Calculated properties

r²SCAN+rVV10 gives Pr2SiO4(CN2) (space group P-1) a theoretical density of 5.13 g cm⁻³ and an E$_{hull}$ (compound itself excluded from the hull) of -31 meV per atom.